First-principles data

r²SCAN+rVV10 predicts that Mo(110) with adsorbed SO2 and no other surface species or termination layer (coverage 0.89 per nm², reacted: split into 2 × O (on Mo) and S (on Mo), 2 S-O bonds opened) (remark: this method missed its lab check; other products may be lower) has a reactive adsorption energy from the gas (negative if exothermic) of -9.20 eV.
HSE06-D3//r²SCAN+rVV10 gives CF3COOH adsorbed on Si(100)-(2×1) with one OH and one H per dimer, all OH on the same side of the row (coverage 0.85 per nm², reacted: 1 of its O on 1 Si, 1 of its C on 1 Si, inserted into a surface bond, and in the surface 1 Si-Si bond opened) (remark: not checked against measurements; other products may be lower) a reactive adsorption energy from the gas (negative if exothermic) of -1.33 eV.
HSE06-D3//r²SCAN+rVV10 predicts that NH adsorbed on hydroxylated α-cristobalite SiO2(101) with 4.9 single Si–OH groups per nm² (coverage 0.61 per nm², reacted: NH2 (with H from the surface, on O)) (remark: the same calculation in r2SCAN+rVV10 missed its lab check; other products may be lower) has a reactive adsorption energy from the gas (negative if exothermic) of -2.02 eV.
r²SCAN+rVV10 predicts that WCl6 on am-HfO2 with a surface OH concentration of 6.7×10¹⁴ cm⁻² (coverage 0.84 per nm², reacted: split into WCl5 (on Hf and O) and Cl (on Hf), 1 W-Cl bond opened) (remark: not checked against measurements; one small patch, and a learned potential made the glass; other products may be lower) has a reactive adsorption energy from the gas (negative if exothermic) of -2.84 eV.
vdW-DF2 gives Zr(NEtMe)4 adsorbed on TiN(111), with a full layer of O in the places of the next N, and H on one O in three (coverage 0.62 per nm², reacted: ZrC12H35N4 (with H3 from the surface, on O)) (remark: not checked against measurements; an idealized termination; other products may be lower) a reactive adsorption energy from the gas (negative if exothermic) of -2.74 eV.
r²SCAN+rVV10 gives Cl2 adsorbed on bare Ta(110) (coverage 0.81 per nm², reacted: split into 2 × Cl (on Ta), 1 Cl-Cl bond opened) (remark: this method missed its lab check) a reactive adsorption energy from the gas (negative if exothermic) of -7.43 eV.
r²SCAN+rVV10 predicts that SiMeCl3 adsorbed on bare W(110) (coverage 0.88 per nm², reacted: split into SiCH3 (on W) and 3 × Cl (on W), 3 Si-Cl bonds opened) (remark: this method missed its lab check; other products may be lower) has a reactive adsorption energy from the gas (negative if exothermic) of -5.26 eV.
r²SCAN+rVV10 predicts that CHF3 on clean β-Si3N4(0001) (coverage 0.67 per nm², reacted: split into CHF (on N) and 2 × F (on Si), 2 C-F bonds opened) (remark: not checked against measurements; the surface is metastable, as it has a lower form; other products may be lower) has a reactive adsorption energy from the gas (negative if exothermic) of -5.42 eV.
HSE06-D3//r²SCAN+rVV10 gives TaCl5 on fluorinated wurtzite ZnO(10-10) with 11.9 F/nm² (coverage 0.75 per nm², reacted: split into TaCl4 (on F, O and Zn) and Cl (on Zn), 1 Ta-Cl bond opened) (remark: not checked against measurements; the surface is metastable, as it has a lower form; other products may be lower) a reactive adsorption energy from the gas (negative if exothermic) of -2.50 eV.
ωB97M-V//r²SCAN+rVV10 predicts that SiH2I2 adsorbed on hydroxylated m-ZrO2(-111), 4.5 bridging OH nm⁻² (coverage 0.75 per nm², reacted: split into SiH2 (on O and Zr), I (on Zr) and I (unbound), 2 I-Si bonds opened) (remark: not checked against measurements; other products may be lower) has a reactive adsorption energy from the gas (negative if exothermic) of -2.80 eV.
HSE06-D3//r²SCAN+rVV10 predicts that Ta(NMe2)5 adsorbed on amorphous InGaZnO4 with 6.9 OH per nm² (coverage 0.86 per nm², reacted: TaC10H31N5 (with H from the surface, on Ga and O)) (remark: not checked against measurements; one small patch, and a learned potential made the glass; the surface is metastable, as it has a lower form; other products may be lower) has a reactive adsorption energy from the gas (negative if exothermic) of -1.80 eV.
r²SCAN+rVV10 gives Ru(0001) with adsorbed PCl3 and no other surface species or termination layer (coverage 0.99 per nm², reacted: split into P (on Ru) and 3 × Cl (on Ru), 3 P-Cl bonds opened) (remark: this method missed its lab check; other products may be lower) a reactive adsorption energy from the gas (negative if exothermic) of -7.59 eV.